Calculated properties

## clean Mo(110), Br atom (in Br4Ti; bonded to Ti, and to Mo of the surface; one of 2 alike) of reacted TiBr4 (split into Br2Ti (on Mo) and 2 × Br (on Mo)), coverage 0.89 × 10¹⁴ cm⁻²
RPBE ΔSCF on r2SCAN+rVV10 geometries results
remark: its lab check passed, but had no case like this; other products may be lower
Br 3d5/2 core-level binding energy relative to EF (calibrated against one experimental peak): 69.39 eV

## clean Rh(111), Br atom (bonded to Ti, and to Rh of the surface) of intact adsorbed TiBr4, coverage 1.01 × 10¹⁴ cm⁻²
r2SCAN ΔSCF on r2SCAN+rVV10 geometries results
remark: its lab check passed, but had no case like this; partly dissociated, with a bond stretched by over 18%
Br 3d5/2 core-level binding energy relative to EF (calibrated against one experimental peak): 68.80 eV

## pristine In0.5Ga0.5As (110) facet, Br atom (bonded to In of the surface) of reacted HBr (split into Br (on In) and H (on As)), coverage 0.69 × 10¹⁴ cm⁻²
r2SCAN ΔSCF on r2SCAN+rVV10 geometries results
remark: its lab check passed, but had no case like this; the alloy is an ordered stand-in; other products may be lower
binding energy Eb of the bromine 3d5/2 level with respect to the vacuum level of the surface without adsorbates (calibrated to one measured line): 72.86 eV

## pristine GaN (10-10) facet, Br atom (bonded to H, and to Ga of the surface) of intact adsorbed HBr, coverage 1.01 × 10¹⁴ cm⁻²
PBEsol ΔSCF on r2SCAN+rVV10 geometries results
remark: its lab check passed, but had no case like this; at best metastable, as a reacted form is lower
binding energy Eb of the bromine 3d5/2 level with respect to the vacuum level of the surface without adsorbates (calibrated to one measured line): 76.47 eV

## Si(100)-(2×1):Br with Br–Si–Si–Br dimers, surface Br atom (bonded to In of the adsorbate; 3.0 Å above the adsorbate-free surface's top heavy atom) beside reacted InMe3 (split into C2H6BrIn (with Br from the slab, with no bond to the surface) and CH3 (on Si)), coverage 0.85 × 10¹⁴ cm⁻²
PBEsol ΔSCF on r2SCAN+rVV10 geometries results
remark: its lab check passed, but had no case like this; other products may be lower
binding energy Eb of the bromine 3d5/2 level with respect to the vacuum level of the surface without adsorbates (calibrated to one measured line): 73.41 eV

## clean (-111)-oriented monoclinic ZrO2 surface, Br atom (bonded to O and Zr of the surface) of reacted Br2 (split into Br (on Zr) and Br (on O and Zr)), coverage 0.75 × 10¹⁴ cm⁻²
r2SCAN ΔSCF on r2SCAN+rVV10 geometries results
remark: its lab check passed, but had no case like this; other products may be lower; less sure, as electrons probably drifted into a level that the hole pulls down
binding energy Eb of the bromine 3d5/2 level with respect to the vacuum level of the surface without adsorbates (calibrated to one measured line): 75.74 eV

## p(2×2)-O/Ir(111) (0.25 ML, fcc hollow), Br atom (bonded to Ti, and to Ir of the surface; one of 3 alike) of intact adsorbed TiBr4, coverage 0.98 × 10¹⁴ cm⁻²
RPBE ΔSCF on r2SCAN+rVV10 geometries results
remark: its lab check passed, but had no case like this; at best metastable, as a reacted form is lower; a bond of the surface opens
Br 3d5/2 core-level binding energy relative to EF (calibrated against one experimental peak): 68.61 eV

## bare Cu2O(111), Br atom (bonded to Cu of the surface) of reacted HBr (split into Br (on Cu) and H (on O)), coverage 0.81 per nm²
r2SCAN ΔSCF on r2SCAN+rVV10 geometries results
remark: its lab check passed, but had no case like this; another termination may be more stable; the surface is metastable, as it has a lower form; includes a rearrangement of the slab; other products may be lower
binding energy Eb of the bromine 3d5/2 level with respect to the vacuum level of the surface without adsorbates (calibrated to one measured line): 73.53 eV

## clean Cu(111), Br atom (bonded to 3 Cu of the surface; one of 3 alike) of reacted SbBr3 (split into Sb (on Cu) and 3 × Br (on Cu)), coverage 1.14 × 10¹⁴ cm⁻²
PBEsol ΔSCF on r2SCAN+rVV10 geometries results
remark: its lab check passed, but had no case like this; other products may be lower
Br 3d5/2 core-level binding energy relative to EF (calibrated against one experimental peak): 68.76 eV

## bare CoSi2(111), ending in a Si-Co-Si trilayer, Br atom (bonded to Ti, and to Si and Co of the surface; one of 2 alike) of intact adsorbed TiBr4, coverage 0.91 per nm²
PBEsol ΔSCF on r2SCAN+rVV10 geometries results
remark: its lab check passed, but had no case like this; partly dissociated, with a bond stretched by over 18%; at best metastable, as a reacted form is lower
Br 3d5/2 core-level binding energy relative to EF (calibrated against one experimental peak): 69.25 eV